1. HAsO2 in Pc, no. 7: r2SCAN+D4 calculated band gap 4.45 eV
2. Y2MgAu2 in P4/mbm: DFT (PBE) calculated band gap 0.00 eV
3. Li2BaGeO4 in P3121: DD-r2SCANH with spin-orbit coupling calculated band gap 7.23 eV
4. Ta2HSe4 in R3m, no. 160: DFT (r2SCAN) calculated band gap 0.00 eV
5. BiGeAsO6 in P312: hybrid DFT (HSE06) calculated band gap 4.02 eV
6. Zr3CdAl in Cmmm, no. 65: DFT (r2SCAN) calculated band gap 0.00 eV
7. CsRbCl2F2 in I4mm, no. 107: hybrid DFT (HSE06) calculated band gap 4.67 eV
8. Ge2As2Te5 in P-3m1, no. 164: G0W0 with spin-orbit coupling calculated band gap 0.43 eV
9. WO3 in P63/m, no. 176: hybrid DFT (HSE06) calculated band gap 4.78 eV; vs observed: WO3 (monoclinic, P21/c): band gap 2.8 eV
10. Li2GeSe3 in Cmc21, no. 36: hybrid DFT (HSE06) calculated band gap 1.45 eV
11. GaI in Cmcm, no. 63: hybrid DFT (HSE06) calculated band gap 2.04 eV
12. CaPtP in P63/mmc: DFT (r2SCAN) calculated band gap 0.00 eV
13. elpasolite K2NaCuF6: DFT (r2SCAN) calculated band gap 2.12 eV
14. NaLi2Pd3 in R3m, no. 160: DFT (r2SCAN) calculated band gap 0.00 eV
15. Li2PtSn in P42/mmc, no. 131, spin-paired calculation: DFT (r2SCAN) calculated band gap 0.00 eV
16. alpha-AlAsO4: hybrid DFT (HSE06) calculated band gap 6.33 eV